Formula; Symmetry; Theory; abs(C_Q) for Bi [MHz]; Bi NQR frequency ν_NQR (highest line) [MHz]
Pd3In2Bi2; R-3m, no. 166; r2SCAN+rVV10; 350; 58.4